DFT results

## Y2GaAl4Si (space group Amm2), -1.5% biaxial strain in the (001) plane
hybrid DFT (HSE06) results
density of states within about 0.2 eV of the Fermi level: 0.168 states/eV per atom
mean in-plane stress, positive in tension: -1.012 GPa

## Ni$_{2}$Ru$_{3}$ (space group Immm, #71)
MVS results
density of states within about 0.2 eV of the Fermi level: 1.349 states/eV per atom